Calculated properties

At the ωB97M(2) with measured sublimation enthalpies level, the reaction MoO2Cl2(g) + 3/2 N2H4(g) → Mo(s) + 3/2 N2(g) + 2 HCl(g) + 2 H2O(g) (remark: the same calculation in ωB97M-V missed its lab check) shows a ΔH(298 K) of reaction of -1.61 eV. According to CCSD(T) with measured sublimation enthalpies, the reaction Ru(acac)2(CO)2(g) + 5 H2(g) → Ru(s) + 6 CO(g) + 6 CH4(g) (acac: acetylacetonate) has a ΔH(298 K) of reaction of -0.41 eV.